We ran HSE06 on r2SCAN geometries on an O atom (bonded to 2 In and 1 Zn; 2.69 Å from the defect) at interstitial H (charge -1; as H on metal; nearest metals Zn at 1.7 Å, Zn at 1.8 Å, In at 2.2 Å, Zn at 3.3 Å and Zn at 3.3 Å) in non-crystalline In-Zn oxide of metal composition In:Zn = 1:1 (remark: such values missed their lab check; a learned potential made the glass; usually not the lowest form at this charge; includes a lasting rearrangement of the glass) and found that its NQCC C_Q for ¹⁷O is 4.97 MHz. When an O atom (bonded to 2 In and 2 Ga; 2.72 Å from the defect) at an O vacancy (charge +2; the missing O was bonded to 3 In and 1 Zn; nearest metals In at 2.2 Å, In at 2.4 Å, Zn at 2.5 Å, In at 2.5 Å and Zn at 3.1 Å) in a-InGaZnO4 is calculated with HSE06 on r2SCAN geometries (remark: such values missed their lab check; a learned potential made the glass), the NQCC C_Q for ¹⁷O is 2.22 MHz. When an O atom (bonded to 3 In and 1 Ga at 2.09 to 2.29 Å) in amorphous In-Ga-Zn-O (In:Ga:Zn = 2:2:1) (quenched sample no. 5, free of defects) is calculated with LAK on r2SCAN geometries (remark: such values missed their lab check; a learned potential made the glass), the NQCC C_Q for ¹⁷O is -1.99 MHz. We ran HSE06 on r2SCAN geometries on an O atom (bonded to 2 In and 2 Ga; 2.59 Å from the defect) at interstitial H (charge -1; as a hydroxyl; nearest metals Ga at 2.3 Å, Ga at 2.6 Å, Ga at 2.7 Å, In at 2.8 Å and Ga at 3.1 Å) in non-crystalline In-Ga oxide of metal composition In:Ga = 1:2 (remark: such values missed their lab check; a learned potential made the glass; metals trap two of the electrons, and in HSE06 such forms are almost never as stable as charge +1; includes a lasting rearrangement of the glass) and found that its NQCC C_Q for ¹⁷O is -3.81 MHz.